Crystal; Space group; Case; Method; Remark; Result
M-type TaGdO₄; -; gadolinium diffusion via vacancies, ion charge: 3, path: the easiest; HSE06 on a learned potential's paths; -; migration barrier 3.11 eV
β-Ga₂O₃; -; diffusion of the F_O-V_O complex, charge state +3; RPA+ on r2SCAN's orbitals; "The guest and the vacancy have formal charges of one sign, so they may repel, and be kept together only by the definition; this method missed its lab check"; migration barrier (along [0 1 0]) 1.34 eV
Si; -; Sn migration by the interstitial mechanism, diamond-cubic, charge +2; DFT-HSE06; In earlier runs, with structures that HSE06 relaxed itself, its barrier was 1.37 eV, so r2SCAN's may not suit this or the later methods; migration barrier (in all three dimensions) 1.23 eV
CaAl₂O₇B₂; R-3c; calcium diffusion via vacancies, ion charge: 2, path: the easiest; r2SCAN on a learned potential's paths; -; migration barrier 3.35 eV
fluorite-type CaF₂; -; interstitial beryllium diffusion, charge state +2; DFT-r2SCAN; -; migration barrier (in all three dimensions) 0.94 eV
bulk 2H-WS₂; -; interstitial titanium diffusion, charge state +1, unpaired electrons: 3; DFT-r2SCAN; -; migration barrier (within the (0 0 1) plane) 0.84 eV
monoclinic ZrO₂; -; diffusion of the Y_Zr-V_Zr complex, charge state -5; RPA+ on r2SCAN's orbitals; "The guest and the vacancy have formal charges of one sign, so they may repel, and be kept together only by the definition; this method missed its lab check"; migration barrier (along [0 0 1]) 2.43 eV
ZnTe; -; interstitial tin diffusion, charge state +2; RPA+ on HSE06's orbitals; this method missed its lab check; migration barrier (in all three dimensions) 0.90 eV